In experiments on LiZnVO4 (spinel, Fd-3m), the density is 4.34 g/cm³ (high-pressure spinel form, X-ray density). With r2SCAN meta-GGA, we obtain for orthorhombic lithium zinc vanadate in I2_12_12_1 a density of 3.75 g/cm³, an energy above competing phases of 17 meV/atom and a cohesive energy of 5.03 eV/atom.

Calculations on monoclinic RbTlSbF5 in Cm with r²SCAN+rVV10 yield a net moment of 0.00 μB per atom.

Calculations on orthorhombic Ba2PbTiO6 in Amm2 with r²SCANh yield a net moment of 0.00 μB per atom.

Calculations on MnHfF6 in R-3 with r²SCAN+U yield an energy of formation of -3.67 eV per atom.

Calculations on rhombohedral MnRhO3 in R-3 with r²SCAN+U yield a largest atomic moment of 3.75 μB, a magnetisation of 0.88 T, a size of the spin polarisation at Fermi level of 100 % and a lead of parallel spins over the best other order of 5 meV per magnetic atom.

Calculations on orthorhombic CoFeF6 in Imma with r²SCAN+U yield a net moment of 0.00 μB per atom.

Calculations on Cs3Bi2Cl6F3 in P-3m1 with r²SCAN+rVV10 yield a net moment of 0.00 μB per atom.

Calculations on monoclinic Ba3Co2FeO8 in P2_1/m with r²SCAN+U yield an energy of formation of -2.11 eV per atom.